{"formula": "a rearranged form of fluorinated hexagonal La2O3(0001), with F, after replacing 5.0 O per nm² by 2 F each", "case": "1.20 nm² cell", "xc": "rev-vdW-DF2//r²SCAN+rVV10", "ΔE_vac vs. the unmodified surface (referenced to the potential deep in the slab) [eV]": 0.60}
{"formula": "GaN(0001) with three F for every four top Ga atoms, after adsorption of 7.6 HF per nm²", "case": "simulation cell with a 1.05 nm² cross-section parallel to the surface", "xc": "r²SCAN+rVV10", "remark": "a rebuilt layer, which a real surface needn't reach; the polar slab has an unscreened field", "ΔE_vac vs. the unmodified surface (referenced to the potential deep in the slab) [eV]": -0.33}
{"formula": "clean bixbyite Y₂O₃(111) with 9.3 O/nm² exchanged for S", "case": "simulation cell with a 1.94 nm² cross-section parallel to the surface", "xc": "HSE06//r²SCAN+rVV10", "remark": "a rebuilt layer, which a real surface needn't reach", "ΔE_vac vs. the unmodified surface (referenced to the potential deep in the slab) [eV]": 1.58}
{"formula": "rutile SnO₂ with 7.0 substitutions per nm² (2 Br for one O) on its originally clean (110) facet", "case": "simulation cell with a 1.29 nm² cross-section parallel to the surface", "xc": "HSE06//r²SCAN+rVV10", "remark": "a rebuilt layer, which a real surface needn't reach; sensitive to the slab's thickness", "ΔE_vac vs. the unmodified surface (referenced to the potential deep in the slab) [eV]": -0.07}
{"formula": "initially bare β-Si3N4(10-10), after adsorbing 0.8 HBr per nm²", "case": "1.32 nm² cell", "xc": "rev-vdW-DF2//r²SCAN+rVV10", "remark": "a rebuilt layer, which a real surface needn't reach", "ΔE_vac vs. the unmodified surface (referenced to the potential deep in the slab) [eV]": -0.17}
{"formula": "initially bare monoclinic WO3(001), after replacing 5.5 O per nm² by S", "case": "1.08 nm² cell", "xc": "r²SCAN+rVV10", "ΔE_vac vs. the unmodified surface (referenced to the potential deep in the slab) [eV]": -0.74}
{"formula": "AlN(10-10) with one OH on each top Al and one H on each top N, after 2.2 OH per nm² are replaced by Br", "case": "simulation cell with a 0.93 nm² cross-section parallel to the surface", "xc": "rev-vdW-DF2//r²SCAN+rVV10", "remark": "the starting surface has a lower form", "ΔE_vac vs. the unmodified surface (referenced to the potential deep in the slab) [eV]": 0.60}
{"formula": "HBr/α-MoO₃(010) adsorption system (1.5 molecules nm⁻², initially clean surface)", "case": "simulation cell with a 1.29 nm² cross-section parallel to the surface", "xc": "HSE06//r²SCAN+rVV10", "remark": "the slab may be too thin", "ΔE_vac vs. the unmodified surface (referenced to the potential deep in the slab) [eV]": 0.01}
{"formula": "Ge(100)-(2×1), with one H on each dimer atom, after adsorbing 1.6 HCl per nm²", "case": "1.28 nm² cell", "xc": "rev-vdW-DF2//r²SCAN+rVV10", "remark": "a rebuilt layer, which a real surface needn't reach; r2SCAN+rVV10 missed its lab check on level shifts", "ΔE_vac vs. the unmodified surface (referenced to the potential deep in the slab) [eV]": 0.54}
{"formula": "α-quartz SiO2(10-10) with 7.6 vicinal silanols per nm², after replacing 2.3 OH per nm² by Cl", "case": "simulation cell with a 1.31 nm² cross-section parallel to the surface", "xc": "rev-vdW-DF2//r²SCAN+rVV10", "ΔE_vac vs. the unmodified surface (referenced to the potential deep in the slab) [eV]": -0.19}
{"formula": "initially clean Si(100)-p(2×2) with buckled dimers after adsorption of 8.5 I atoms per nm²", "case": "simulation cell with a 1.18 nm² cross-section parallel to the surface", "xc": "rev-vdW-DF2//r²SCAN+rVV10", "remark": "a rebuilt layer, which a real surface needn't reach; r2SCAN+rVV10 missed its lab check on level shifts", "ΔE_vac vs. the unmodified surface (referenced to the potential deep in the slab) [eV]": 0.43}
{"formula": "a rearranged form of hydroxylated tetragonal SrTiO3(001), SrO-ended, with OH that bridge two Sr and lattice OH, after adsorbing 3.3 HF per nm²", "case": "1.21 nm² cell", "xc": "rev-vdW-DF2//r²SCAN+rVV10", "ΔE_vac vs. the unmodified surface (referenced to the potential deep in the slab) [eV]": 0.57}
{"formula": "rearranged fluorinated (10-10)-oriented wurtzite ZnO surface with F, after adsorption of 4.5 × 10¹⁴ HF molecules/cm²", "case": "simulation cell with a 1.34 nm² cross-section parallel to the surface", "xc": "r²SCAN+rVV10", "remark": "a rebuilt layer, which a real surface needn't reach", "ΔE_vac vs. the unmodified surface (referenced to the potential deep in the slab) [eV]": -0.41}
{"formula": "4H-SiC(0001) with one H per top Si atom, after an uptake of 12.2 H nm⁻²", "case": "simulation cell with a 0.98 nm² cross-section parallel to the surface", "xc": "RPBE//r²SCAN+rVV10", "remark": "a rebuilt layer, which a real surface needn't reach; on the hexagonally stacked one of this polytype's two terraces; r2SCAN+rVV10 missed its lab check on level shifts", "ΔE_vac vs. the unmodified surface (referenced to the potential deep in the slab) [eV]": -0.54}
{"formula": "F-covered InP(110) at a coverage of 16.3 F atoms/nm², starting from the clean surface", "case": "simulation cell with a 1.47 nm² cross-section parallel to the surface", "xc": "rev-vdW-DF2//r²SCAN+rVV10", "remark": "a rebuilt layer, which a real surface needn't reach; r2SCAN+rVV10 missed its lab check on level shifts", "ΔE_vac vs. the unmodified surface (referenced to the potential deep in the slab) [eV]": 0.84}
{"formula": "(001) surface of anatase TiO₂, initially bare, after O→S exchange of 5.5 per square nanometre", "case": "simulation cell with a 1.28 nm² cross-section parallel to the surface", "xc": "RPBE//r²SCAN+rVV10", "remark": "the starting surface has a lower form", "ΔE_vac vs. the unmodified surface (referenced to the potential deep in the slab) [eV]": 1.33}
{"formula": "HCl-covered rutile GeO₂(110) (5.6 HCl/nm², initially bare)", "case": "simulation cell with a 1.07 nm² cross-section parallel to the surface", "xc": "r²SCAN+rVV10", "remark": "sensitive to the slab's thickness", "ΔE_vac vs. the unmodified surface (referenced to the potential deep in the slab) [eV]": 0.05}
{"formula": "fluorinated monoclinic-phase HfO₂(-111) in a rearranged configuration with surface fluorine, at an adsorbed HF loading of 0.8/nm²", "case": "simulation cell with a 1.31 nm² cross-section parallel to the surface", "xc": "r²SCAN+rVV10", "remark": "a rebuilt layer, which a real surface needn't reach", "ΔE_vac vs. the unmodified surface (referenced to the potential deep in the slab) [eV]": -0.36}
{"formula": "initially bare diamond(100), with symmetric dimers (2×1), after adsorbing 4.0 HCl per nm²", "case": "simulation cell with a 1.01 nm² cross-section parallel to the surface", "xc": "r²SCAN+rVV10", "remark": "r2SCAN+rVV10's magnetism here may be an artefact; this method missed its lab check on level shifts", "ΔE_vac vs. the unmodified surface (referenced to the potential deep in the slab) [eV]": -0.27}
{"formula": "previously adsorbate-free noncrystalline Al₂O₃ surface in which 9.9 oxygen atoms per nm² have been exchanged for sulfur", "case": "simulation cell with a 1.11 nm² cross-section parallel to the surface", "xc": "RPBE//r²SCAN+rVV10", "remark": "a rebuilt layer, which a real surface needn't reach; one patch of a glass that a learned potential made; the slab may be too thin", "ΔE_vac vs. the unmodified surface (referenced to the potential deep in the slab) [eV]": 1.84}
{"formula": "F-covered GaAs(110) at a coverage of 3.0 F atoms/nm², starting from the clean surface", "case": "simulation cell with a 1.35 nm² cross-section parallel to the surface", "xc": "HSE06//r²SCAN+rVV10", "remark": "a rebuilt layer, which a real surface needn't reach; r2SCAN+rVV10 missed its lab check on level shifts", "ΔE_vac vs. the unmodified surface (referenced to the potential deep in the slab) [eV]": 0.96}